{"compound": "MoS₂ (4 layers, AbA CaC AbA BcB polytype)", "system": "sites labeled bottom to top, uppercase for anions and lowercase for cations", "method": "rev-vdW-DF2", "remark": "not checked against measurements; this method probably binds layers somewhat too strongly", "interlayer binding energy (per interface) [meV/Å²]": 22.65}